DFT results

formula & space group & functional & near-Fermi-level density of states (DOS, window half-width ≈ 0.4 eV) [states/eV per atom] \\
\hline
rock-salt NbC & Fm-3m & DFT-PBEsol & 0.375 \\